With r²SCAN, we obtain for a neutral Cu vacancy (12-fold site) in Ag2Cu (space group P-3m1) (36-atom cell) a N(E) within ~0.4 eV of EF of 0.271 states/eV per atom.

With PBEsol, we obtain for the (010) surface plane of orthorhombic GaNbO₄ (gallium niobate) (space group Pnc2) (9.3-Å-thick slab) an E_vac − E_CBM of 5.61 eV.

Calculations on cubic intermetallic Ta₃Ir (space group Pm-3n) with LDA yield a N(E) within ~0.4 eV of EF of 0.582 states/eV per atom.

Calculations on ruthenium incorporated on the silicon sublattice (Ru_Si) (site 3 of 3) in cubic iron silicide (Fe₁₁Si₅) (space group Pm-3m) (site fraction 1/10) with r²SCAN (remark: doubtful) yield a substitution energy of 0.70 eV.